Computed values

Ba3Sn2 (P4/mbm, tetragonal), (211) slab | r2SCAN+rVV10 | specific surface energy: 0.60 J/m2
NiIr2 (Immm) | Ziman's formula (on r2SCAN's electron-phonon coupling, with PBEsol's spin-orbit correction) | (1/ρ)(dρ/dT) of the phonon-limited resistivity at room temperature in r2SCAN with any SOC correction: 0.364 % per K
Ba2S4Ta (I4/mmm, tetragonal) | r2SCAN+rVV10 | ΔH_f: -1.94 eV atom⁻¹
Ge4Hf3Sc2 (Pnma, orthorhombic), (010) slab | r²SCAN | specific surface energy: 1.36 J/m2